Q: What does HSE06 + spin-orbit coupling give for the InGaN (25% In)/In0.1875Al0.3125Ga0.5N interface, (0001) orientation, at the in-plane lattice constant of In0.25Ga0.75N (remark: this method failed a lab check: barrier for holes)?
A: The valence band offset of the first layer with respect to the second layer is 0.228 eV.

Task: estimate the r2SCAN+rVV10 with HSE06 band edges result for a Cs2TeCl6(111) (Fm-3m)/CaAgP(10-10) (P-62m) heterostructure.
Answer: valence band offset of the film with respect to the substrate -2.57 eV and conduction band offset of the film with respect to the substrate 0.47 eV

Q: What does r2SCAN+rVV10 with HSE06 band edges give for VRh3(111) (Pm-3m) on CuPN2(100) (I-42d) (remark: this method failed a lab check: a barrier's change between two metals on one substrate)?
A: The Schottky barrier height for electrons is 2.16 eV and the Schottky barrier height for holes is 1.13 eV.

Q: What does r2SCAN+rVV10 with HSE06 band edges give for a XeF2(110) (I4/mmm)/GeSb2Te4(0001) (R-3m) heterostructure?
A: The valence band offset of the film with respect to the substrate is -3.25 eV.

Q: What does r2SCAN+rVV10 give for P213 ZrOS(100) on Fm-3m CrN(100)?
A: The work of separation W_sep is 1.97 J m-2, the smallest cross-interface atomic separation is 2.08 angstrom and the interfacial dipole shift is 0.00 eV.

Q: What does r2SCAN+rVV10 give for Cu(001) on Sn-ended Ti2SnC(0001) (211 MAX structure)?
A: The work of separation W_sep is 2.52 J m-2, the Wad (capped at 2γ_metal) is 2.52 J m-2, the contact angle θ is 76 deg and the interface distance d_int is 2.32 angstrom.

Task: estimate the r2SCAN with HSE06 band edges result for RhO2 on top of 6H-SiC(0001) (remark: this method failed its lab check).
Answer: Schottky barrier height for electrons 1.66 eV and Schottky barrier height for holes 1.25 eV

Q: What does r2SCAN give for Ga in place of Si at the interface of NiSi2(001) on Si(001) (0.84×10¹⁴ per cm²) (remark: the reference site may not be converged; an idealized interface; this method failed its lab check)?
A: The ΔE_seg (bulk Si → interface) is -0.80 eV and the ΔE_seg (NiSi2 bulk → interface) is 0.16 eV.

Task: estimate the r2SCAN with HSE06 band edges result for Er3Si5 on top of Si(001), with segregated Zr (remark: this method failed its lab check; 4f levels left out).
Answer: Schottky barrier height for electrons 0.17 eV and Schottky barrier height for holes 0.95 eV

Q: What does r2SCAN+rVV10 with HSE06 band edges give for a CuBr(100) (F-43m)/InGaN2(100) (Pmc21) [wurtzite (11-20)] heterostructure?
A: The valence band offset of the film with respect to the substrate is 0.04 eV and the conduction band offset of the film with respect to the substrate is 0.63 eV.

Task: estimate the r2SCAN result for Sb on CdS(000-1).
Answer: γ_int 0.47 J m-2

Q: What does r2SCAN+rVV10 give for MoO2(100) (P42/mnm) deposited on AlN(11-20) (P63mc) (remark: this method failed a lab check: work of separation)?
A: The work of separation W_sep is 1.97 J m-2.

Task: estimate the r2SCAN with HSE06 band edges result for crystalline Nb3ScN4 on amorphous HfSiO4 with 2 O/nm² between them (remark: a learned potential made the glass; doubtful).
Answer: Schottky barrier height for holes 3.821 eV

Q: What does r2SCAN+rVV10 with HSE06 band edges give for NiAl(110) (Pm-3m) on CuSbS2(001) (Pnma) (remark: this method failed a lab check: a barrier's change between two metals on one substrate)?
A: The Schottky barrier height for electrons is 0.55 eV and the Schottky barrier height for holes is 1.08 eV.

Q: What does dielectric-dependent PBE0 give for Dy0.7Y0.3O1.5 on 3C-SiC (remark: a learned potential made the glass; this method failed its lab check; 4f levels left out)?
A: The calculated insulator band gap is 5.405 eV.

Q: What does r2SCAN+rVV10 with HSE06 band edges give for a HfS2(0001) (P-3m1)/LiI(111) (Fm-3m) heterostructure?
A: The valence band offset of the film with respect to the substrate is -1.36 eV and the conduction band offset of the film with respect to the substrate is -4.48 eV.

Q: What does r2SCAN+rVV10 give for Fd-3m LuIr2(111) on Pa-3 MgSe2(100)?
A: The smallest cross-interface atomic separation is 2.39 angstrom and the interfacial dipole shift is -0.72 eV.

Q: What does r2SCAN+rVV10 give for Te(10-10) (P3121) deposited on CaMg2Sb2(10-11) (P-3m1)?
A: The work of separation W_sep is 0.42 J m-2, the smallest cross-interface atomic separation is 2.85 angstrom and the interfacial dipole shift is 0.61 eV.

Task: estimate the r2SCAN result for Pd5In3 on Ge(110).
Answer: γ_int 0.42 J m-2

Task: estimate the HSE06 + spin-orbit coupling result for the GaAs/Al0.75Ga0.25As0.5P0.5 interface, (110) orientation, at the in-plane lattice constant of GaAs.
Answer: conduction band offset of the second layer with respect to the first layer 0.085 eV, valence band offset of the first layer with respect to the second layer 0.599 eV, calculated band gap Eg of the first layer 1.304 eV and calculated band gap Eg of the second layer 1.989 eV

Task: estimate the r2SCAN+rVV10 result for P63/mmc Mg(10-11) on P21/c Mg3P2O8(011) (remark: this method failed a lab check: work of separation).
Answer: work of separation W_sep 0.54 J m-2

Task: estimate the r2SCAN+rVV10 result for Co(0001) in contact with W2C(111) (remark: this method failed its lab check).
Answer: work of separation W_sep 3.99 J m-2, Wad (capped at 2γ_metal) 3.99 J m-2 and contact angle θ 56 deg

Q: What does r2SCAN+rVV10 give for Zr2N2S(0001) (P63/mmc) deposited on GaN(110) (F-43m)?
A: The work of separation W_sep is 1.92 J m-2, the smallest cross-interface atomic separation is 1.95 angstrom and the interfacial dipole shift is -0.15 eV.

Q: What does r2SCAN with HSE06 band edges give for NbC on top of diamond(001) (remark: this method failed its lab check)?
A: The Schottky barrier height for electrons is 4.29 eV and the Schottky barrier height for holes is 1.01 eV.

Q: What does r2SCAN+rVV10 with HSE06 band edges give for a Cs2PtC2(10-10) (P-3m1)/GaAs(110) (F-43m) heterostructure?
A: The valence band offset of the film with respect to the substrate is 1.26 eV and the conduction band offset of the film with respect to the substrate is 1.47 eV.

Task: estimate the r2SCAN result for SiZnO3 on GaN (remark: a learned potential made the glass).
Answer: ρ (insulator) 3.373 g/cm^3 and insulator ε∞ 2.612

Q: What does r2SCAN+rVV10 give for monolayer ZrS2 on TiC(100)?
A: The unrelaxed work of separation W_sep is 0.613 J m-2, the vertical distance between the monolayer and the surface is 2.778 angstrom, the work function Φ of the contact is 4.663 eV and the vacuum level change (sheet-covered minus bare surface) is 0.596 eV.

Task: estimate the r2SCAN+rVV10 result for a vertical MgAl2S4/MoTe2 heterostructure of monolayers.
Answer: binding energy Eb 14.14 meV Å⁻², vertical distance between the layers 3.746 angstrom and dipole-induced potential step at the interface -0.119 eV

Q: What does r2SCAN with HSE06 band edges give for Hf5Ge3 on top of AlN(000-1) (remark: this method failed its lab check)?
A: The Schottky barrier height for electrons is 2.66 eV and the Schottky barrier height for holes is 2.95 eV.

Task: estimate the r2SCAN result for Sc2Pt on 4H-SiC(000-1).
Answer: γ_int 1.07 J m-2

Task: estimate the r2SCAN result for largely disordered Ca in contact with Al2O3, with 7 interfacial O atoms per nm² (remark: a learned potential made the glass; this method failed its lab check).
Answer: effective workfunction Φ_eff 3.119 eV

Q: What does r2SCAN give for Nb5Si3 on top of Si(001), with segregated Sb?
A: The γ_int is 1.56 J m-2.